Simulation summary

Al(CH3CH(CH2)CH3)2Cl → Al(CH3CH(CH2)CH3)Cl + CH3CH(CH2)CH3 (all species adsorbed, IrAl(110), Al/Ir termination)
functional: harmonic transition-state theory on RPBE//rev-vdW-DF2
log10 k_b (s⁻¹ per site, unit coverages) at 300 °C: 1.9
log10 of the reaction probability per gas-surface collision at 300 °C: -8.2

cyclo[CH(SiCl3)CHCHCHCH](ads) → Cp(ads) + SiCl3(ads) on the Si-terminated (111) surface of C54-TiSi2
functional: harmonic transition-state theory on RPBE//rev-vdW-DF2
remark: the surface itself rearranges; a lower path, on which other bonds change too, may exist
log10 k_b (s⁻¹ per site, unit coverages) at 300 °C: -4.3

loss of one Cl atom from adsorbed SiClI3 to the surface, forming SiI3* and Cl*, on Si-terminated MoSi2(112) in the tetragonal phase
functional: harmonic transition-state theory on optB88-vdW//rev-vdW-DF2
remark: the same calculation in rev-vdW-DF2 missed its lab check on barriers; the barrier may be far too high, as the path may not begin at the reactant's lowest pose; DFT didn't follow the whole path; an earlier saddle may be higher
log10 k_b (s⁻¹ per site, unit coverages) at 300 °C: 2.4
log10 of the reaction probability per gas-surface collision at 300 °C: 0.0

the reaction NH3* → NH2* + H* on Ru(0001) precovered with 5.9 NH per nm², 1.02 nm² cell
functional: harmonic transition-state theory on r2SCAN+rVV10//rev-vdW-DF2
remark: the same calculation in rev-vdW-DF2 missed its lab check on clean surfaces' barriers; the layer rearranges into a lower form than its reference
log10 k_b (s⁻¹ per site, unit coverages) at 300 °C: 2.1

surface reaction HCOOH_ads → HCO_ads + OH_ads on Mo(110) with an O precoverage of 10.7 × 10¹⁴ atoms/cm², simulation cell of 1.12 nm² in the surface plane
functional: harmonic transition-state theory on RPBE//rev-vdW-DF2
remark: the layer has a lower arrangement that the search missed; the barrier may be far too high, as the path may not begin at the reactant's lowest pose; counts from the reactant's rearranged layer; the top may be too high, as its layer is in a higher form than the reactant's
log10 k_b (s⁻¹ per site, unit coverages) at 300 °C: -8.1

the reaction CN* → C* + N* on Rh(111) precovered with 6.0 N per nm², 1.01 nm² cell
functional: harmonic transition-state theory on RPBE//rev-vdW-DF2
remark: the layer rearranges into a lower form than its reference; the layer has a lower arrangement that the search missed
log10 k_b (s⁻¹ per site, unit coverages) at 300 °C: -0.1

decomposition of chemisorbed or physisorbed CH3CH(CH3)NCH2 to surface-bound CH3CH(CH3)NCH and H on Al/Co-terminated CoAl(110)
functional: harmonic transition-state theory on RPBE//rev-vdW-DF2
log10 k_b (s⁻¹ per site, unit coverages) at 300 °C: 6.9
log10 of the reaction probability per gas-surface collision at 300 °C: 0.0

Co(CO)3(NO) + O → Co(CO)2(NO) + CO2 reaction with all species adsorbed on Co(0001)
functional: harmonic transition-state theory on RPBE//rev-vdW-DF2
remark: only an estimate, as no saddle converged
log10 k_b (s⁻¹ per site, unit coverages) at 300 °C: -3.2